First-principles data

formula; symmetry; functional; result
Zn5SnS6; C2/m; r²SCAN+rVV10; "density 4.31 g cm⁻³; signed distance to the hull of all other phases (positive above) 29 meV/atom; cohesive energy (E_coh) 3.40 eV per atom"
Pb2Te3; C2/c, no. 15; r²SCAN+rVV10; "density 7.74 g cm⁻³; signed distance to the hull of all other phases (positive above) 78 meV/atom; cohesive energy (E_coh) 3.03 eV per atom"
Ga2AuCuS4; I-4, no. 82; r2SCAN; "density 5.53 g cm⁻³; signed distance to the hull of all other phases (positive above) 60 meV/atom; cohesive energy (E_coh) 3.67 eV per atom"
Ti5Se4; I4/m, no. 87; r2SCAN; "density 5.55 g cm⁻³; signed distance to the hull of all other phases (positive above) -16 meV/atom; cohesive energy (E_coh) 4.90 eV per atom; DOS(EF) 0.48 per eV per atom"
BiLi7Se2; Immm, no. 71; r2SCAN; "density 3.70 g cm⁻³; signed distance to the hull of all other phases (positive above) 89 meV/atom; cohesive energy (E_coh) 2.86 eV per atom"
TiNb2Co2NiSi3; P3m1; r2SCAN; "density 6.30 g cm⁻³; signed distance to the hull of all other phases (positive above) 64 meV/atom; cohesive energy (E_coh) 5.76 eV per atom"
TaInF8; Cmmm, no. 65; r²SCAN+rVV10; "density 5.74 g cm⁻³; signed distance to the hull of all other phases (positive above) 80 meV/atom; cohesive energy (E_coh) 4.96 eV per atom"
Ag2NiTi2; I4/mmm, no. 139; r2SCAN; "density 7.86 g cm⁻³; signed distance to the hull of all other phases (positive above) 76 meV/atom; cohesive energy (E_coh) 4.06 eV per atom; DOS(EF) 0.85 per eV per atom"